According to PBE0, monoclinic TiPtS4 (#10) has a calculated smallest direct gap of 1.706 eV. At the GW (G0W0 from PBE) level, monoclinic As2Sb2SeTe5 (#6) (+0.5% biaxial strain in the (001) plane) (remark: doubtful: the k-points may have missed a band edge, or a crossing of bands) shows a calculated smallest direct gap of 0.289 eV.